RPBE gives the −1.5% strained Os3Pd/Os(0001) surface at 1 Pa and 25 °C an E_exch with layer 2 (minimum) of 1.22 eV, an activation barrier for the O + H reaction of 1.73 eV and an Ea(OH + H) of 1.01 eV. Our DFT code (PBE) predicts that Pt-covered Rh(111) strained by +1% at a temperature of 150 °C and a pressure of 10000 Pa has an E_exch with layer 2 (minimum) of 0.29 eV, an activation barrier for the O + H reaction of 0.80 eV, an Ea(OH + H) of 0.21 eV and a log10(cleaning time/s) of -3.34. RPBE predicts that Os/Re/Ru(0001), 400 °C, 100 Pa has an E_exch with layer 2 (minimum) of 0.22 eV and an Ea(OH + H) of 0.80 eV. Our DFT code (PBE) predicts that Pd-covered Pt(111) under a strain of +0.5% at 240 °C has an E_exch with layer 2 (minimum) of -0.05 eV, an energy change upon adsorption of CO of -1.81 eV, a frequency of the M–CO stretching mode for atop-bound CO of 465 cm^-1 and a C–O stretching mode of atop-bound CO of 2058 cm^-1. VASP (RPBE) gives Pt/Os(0001), 160 °C, 10000 Pa an E_exch with layer 2 (minimum) of 0.92 eV, an activation barrier for the O + H reaction of 0.98 eV, an Ea(OH + H) of 0.69 eV and a log10(cleaning time/s) of -2.05. RPBE predicts that the Pt/Ru(0001) surface (T = 300 °C, p = 5000 Pa) has an E_exch with layer 2 (minimum) of 0.93 eV, an activation barrier for the O + H reaction of 0.73 eV and an Ea(OH + H) of 0.31 eV.